Calculated properties

Formula  Space group  Case  Functional  N(E) within ~0.4 eV of EF [states/eV per atom]
YCI  -  neutral Y_I center in a sheet, 24-atom cell  DFT-r2SCAN  0.361
4Hb-TaSe2  -  As_Se center (site 1 of 2), 1 in 24  revTPSS  0.521
ordered Sn0.5Si0.125Ge0.375  Pm  neutral Va_Sn center (site 1 of 4), 32-atom cell  DFT (LDA)  0.287
TaN  P-3m1  -  WC  0.256